Simulation summary

single F-for-O substitution in an amorphous oxide with cation composition In:Ga:Zn = 1:3:2, first shell of the O site before the defect is introduced: Ga at 1.87 Å, In at 2.07 and 2.07 Å by DFT (r2SCAN) (remark: a learned potential made the glass; not checked against measurements; one site in one model; the ion has left its site, so it's more like an interstitial near a neutral vacancy) => E_c − ε(1+/1-) -0.55 eV
interstitial O in amorphous InGaZnO4 (cooled at 3 K/ps), at a site where it rests at charge 0 as a peroxide ion, with O bonded to Ga at 1.98 Å, In at 2.39 Å, In at 2.48 Å, and O bonded to Zn at 2.09 Å, Zn at 2.12 Å, Ga at 2.13 Å by DD-PBE0 (remark: a learned potential made the glass; not checked against measurements, and a related check on crystals missed; a single hole may be bound too weakly; one site in one model; includes a lasting rearrangement of the glass) => E_c − ε(1-/2-) 1.63 eV, ε(1-/2-) − E_v 1.96 eV
interstitial O in amorphous In-Ga-O with an In/Ga atomic ratio of 2/1, at a site where it rests at charge 0 as a peroxide ion, with O bonded to Ga at 1.98 Å, In at 2.30 Å, In at 2.32 Å, and O bonded to Ga at 2.13 Å, In at 2.13 Å by HSE06 (relaxed in HSE06) (remark: a learned potential made the glass; not checked against measurements, and a related check on crystals missed; one site in one model) => E_c − ε(0/1-) 0.45 eV, E_c − ε(1-/2-) 1.41 eV, ε(0/2-) − E_v 1.52 eV, ε(0/1-) − E_v 2.00 eV, ε(1-/2-) − E_v 1.04 eV
Cr_ad on free-standing ML h-BN by dielectric-dependent range-separated hybrid r2SCAN (remark: the electrons may not be bound; the conduction band edge is a weakly bound state; such values missed their lab check) => E_c − ε(0/1-) 0.64 eV
interstitial O in amorphous In-Ga-O with an In/Ga atomic ratio of 1/1, at a site where it rests at charge 0 as a peroxide ion, with O bonded to Ga at 1.92 Å, Ga at 2.08 Å, In at 2.56 Å, and O bonded to Ga at 2.07 Å, In at 2.12 Å by DFT (r2SCAN) (remark: a learned potential made the glass; not checked against measurements, and a related check on crystals missed; a single hole may be bound too weakly; one site in one model) => E_c − ε(0/1-) 0.55 eV, E_c − ε(1-/2-) 0.61 eV, ε(0/1-) − E_v 1.25 eV, ε(1-/2-) − E_v 1.19 eV
single F-for-O substitution in an amorphous oxide with cation composition In:Ga:Zn = 2:1:2, on the oxygen site formerly bound to gallium at 1.94 Å, zinc at 1.98 and 1.99 Å and indium at 2.22 Å by DFT (r2SCAN) (remark: a learned potential made the glass; not checked against measurements; one site in one model; in a larger cell the conduction band may take its electrons) => E_c − ε(1+/1-) -1.23 eV
O vacancy holding two H in amorphous In-Ga-Zn oxide (In:Ga:Zn = 3:1:2), site average by DD-PBE0 (remark: a learned potential made the glass; not checked against measurements) => E_c − ε(2+/0) -0.55 eV, (+2/0) charge transition level below the conduction band minimum, after any downhill hop in each charge state -0.45 eV
interstitial H in amorphous In-Ga-Zn oxide (In:Ga:Zn = 3:2:1), 174-atom sample no. 7 by HISS (remark: a learned potential made the glass; not checked against measurements) => thermodynamic transition level (+1/-1) below E_C (most favorable site per charge state, only hydride configurations at q = -1) -0.73 eV, depth of the thermodynamic transition level ε(+1/-1) below the CBM, using the most stable site for each charge -0.28 eV
V_O in a-In-Ga-Zn-O (In:Ga:Zn = 2:1:1), model 2 (171 atoms/cell) by DD-PBE0 (remark: a learned potential made the glass; not checked against measurements; corrected for the glass's own relaxation) => depth of the thermodynamic transition level ε(+2/0) below the CBM, using the most stable site for each charge 0.01 eV
single N-for-O substitution in an amorphous oxide with cation composition In:Ga:Zn = 5:1:6, first coordination shell of the O site before defect formation: Zn 2.02 Å, In 2.14 Å, Zn 2.24 Å, In 2.36 Å by DD-PBE0 (remark: a learned potential made the glass; not checked against measurements, and a related check on crystals missed; a single hole may be bound too weakly; one site in one model) => E_c − ε(1+/0) 0.31 eV, E_c − ε(0/1-) 0.83 eV, ε(1+/0) − E_v 2.66 eV, ε(0/1-) − E_v 2.13 eV
single N-for-O substitution in an amorphous oxide with cation composition In:Ga:Zn = 1:2:1, first shell of the O site before the defect is introduced: Ga at 1.86 Å, In at 2.06 and 2.16 Å by DD-PBE0 (remark: a learned potential made the glass; not checked against measurements, and a related check on crystals missed; one site in one model; may include the glass's own relaxation) => E_c − ε(1+/1-) 1.35 eV, ε(1+/1-) − E_v 2.41 eV
self-trapped hole center in the peroxide configuration (q = +2) in amorphous In-Ga-Zn oxide (1:3:6 cation ratio), within a few Å of an O site at the valence band maximum, originally coordinated to four Zn atoms at 1.93, 2.02, 2.03 and 2.13 Å by hybrid DFT (HSE06) (remark: a learned potential made the glass; not checked against measurements, and a related check on crystals missed; one site in one model) => E_c − ε(2+/0) 1.67 eV, ε(2+/0) − E_v 0.97 eV